First-principles data

Au2HPS4 in P1 by PBEsol → V/N 22 Å^3/atom
MgCdO2 in Pmmn by PBEsol → directional harmonic mean hole mass ⟨1/mh*⟩⁻¹ 1.293 m₀, polycrystalline shear modulus in the Voigt-Reuss-Hill approximation 71.71 GPa, E_Hill 185.6 GPa, νH 0.294, aggregate compressional wave velocity VP 6.297 km s⁻¹